{"formula": "HfZrSe4", "sg": "C2/m", "case": "sheet, 2 layers", "xc": "HSE06@PBE", "electron affinity (EA) [eV]": 4.71}
{"formula": "Pb5SeTe4", "sg": "C2/m, monoclinic", "xc": "PET-MAD-S 1.6 (machine-learned potential)", "G_Hill [GPa]": 20.30, "aggregate Young's modulus Y (VRH) [GPa]": 52.05, "Poisson's ratio νH in the Hill approximation": 0.282, "polycrystalline P-wave velocity [km s⁻¹]": 2.903, "S-wave velocity of the polycrystalline material [km s⁻¹]": 1.599, "θD from elastic constants [K]": 163.8}
{"formula": "W2Co2BP", "sg": "Pmn2_1, orthorhombic", "xc": "PBEsol", "atomic volume [Å3/atom]": 11.0}
{"formula": "GaAl2Sb3", "sg": "Imm2, orthorhombic", "case": "(010) slab, d_slab = 19.8 Å", "xc": "TPSS", "ionization potential [eV]": 4.73}
{"formula": "PbSiO4", "sg": "Pmn2_1, orthorhombic", "case": "(100) slab, d_slab = 9.0 Å", "xc": "MACE-MPA-0+D3(BJ) (machine-learned potential)", "surface energy per unit area [J/m²]": 0.21}
{"formula": "GaAl5As6", "sg": "Pmm2", "xc": "PBE", "calculated widest band gap in the vicinity of the Fermi level [eV]": 1.429, "calculated ε(lowest unoccupied) − ε(highest occupied) [eV]": 1.429}
{"formula": "LaPdRuSn2", "sg": "I-4m2, tetragonal", "xc": "PET-MAD-S 1.6 (machine-learned potential)", "elastic constant C44 [GPa]": 25.41}
{"formula": "hP12-WB2", "sg": "P63/mmc", "case": "neutral W vacancy, 48-atom cell, B-rich", "xc": "PET-MAD-S 1.6 (machine-learned potential)", "formation enthalpy [eV]": 0.77}
{"formula": "gamma-HMnO2", "sg": "P2_1/c, monoclinic", "case": "F on the O site (F_{O}) (3-fold site), 1 in every 16 substituted", "xc": "r2SCAN", "lattice constant a [Å]": 5.335, "cell parameter along the b axis [Å]": 5.261, "lattice constant c [Å]": 5.367, "average distance from the impurity site to its closest neighbour [Å]": 1.646, "volume change per atom [%]": 1.781}
{"formula": "TaVSb2O10", "sg": "Cm, monoclinic", "xc": "r2SCAN", "remark": "doubtful: it includes the strain energy of another functional's geometry", "ΔEf [eV atom⁻¹]": -2.06}
{"formula": "InSb", "case": "(10-10) film, about 12 Å thick, with P for the outermost Sb", "xc": "PBEsol", "electron affinity (EA) [eV]": 4.55}
{"formula": "WMoTe4", "case": "sheet", "xc": "PBEsol", "lattice constant a [Å]": 3.431, "cell parameter along the b axis [Å]": 6.261, "average nearest-neighbor distance [Å]": 2.734, "out-of-plane distance between the outermost atoms [Å]": 4.168, "average nearest-neighbor distance around Te (CN = 3) [Å]": 2.756}
{"formula": "Ti4FeCo3", "sg": "Im-3m", "xc": "PET-OMat-S (machine-learned potential)", "G_Hill [GPa]": 65.23, "aggregate Young's modulus Y (VRH) [GPa]": 172.1, "maximum phonon frequency at Γ (simulation cell) [1/cm]": 288.4, "ΔE_mix vs. Pm-3m TiFe and Pm-3m TiCo [meV per atom]": 2.215, "Poisson's ratio νH in the Hill approximation": 0.319, "polycrystalline P-wave velocity [km s⁻¹]": 6.051}
{"formula": "K2GeF6", "sg": "P-3m1, trigonal", "case": "(10-10) slab, d_slab = 4.9 Å", "xc": "HSE06@PBE", "ionization potential [eV]": 8.95}
{"formula": "AgBaF3", "sg": "Pm-3m, cubic", "xc": "PW91", "remark": "doubtful: the gap is so narrow that the bands may be inverted", "hole eff. mass (directional harmonic avg.) [m_0]": 0.998}
{"formula": "Ge3Si2C3", "sg": "P3m1, trigonal", "case": "(11-20) slab, d_slab = 6.6 Å", "xc": "PBE", "remark": "doubtful", "mean density of states in a window of roughly ±0.2 eV centred on EF [states/eV per atom]": 0.150}
{"formula": "LaYO3", "sg": "P3m1, trigonal", "xc": "PBE", "lattice constant a [Å]": 3.816, "lattice constant c [Å]": 6.054, "mass density [g/cc]": 6.000, "average nearest-neighbor distance [Å]": 2.334, "shortest interatomic contact [Å]": 2.231}
{"formula": "HfTiNbVO8", "sg": "Pm, monoclinic", "xc": "r2SCAN", "highest spin moment of any atom [μ_B]": 1.716}
{"formula": "Cu2Cd3Sn3O8", "sg": "C2, monoclinic", "case": "neutral Sn vacancy (V_{Sn}) (site 1 of 2), 32-atom supercell, elemental reference states", "xc": "r2SCAN+D3(BJ)-ATM", "remark": "doubtful: it includes the strain energy of another functional's geometry", "formation enthalpy [eV]": 1.09}
{"formula": "V2N3", "sg": "P-3m1, trigonal", "xc": "PBEsol", "calculated bandgap [eV]": 0.00}
{"formula": "Al4SbAs3", "sg": "P-43m, cubic", "xc": "PBE", "remark": "doubtful", "average ε∞": 10.56}
{"formula": "Ge2SiN4", "sg": "R3m, rhombohedral", "case": "neutral O interstitial defect (O_{i}), supercell of 28 atoms", "xc": "PBEsol", "greatest distance moved by any host atom [Å]": 0.488}
{"formula": "Sn4S5Te2Se", "sg": "Cm, monoclinic", "case": "I on the Te site (I_{Te}), dopant: I, 25%", "xc": "LDA", "mean density of states in a window of roughly ±0.4 eV centred on EF [states/eV per atom]": 0.180}
{"formula": "InAlPAs", "sg": "Pmn21", "xc": "r2SCAN", "calculated bandgap [eV]": 1.76}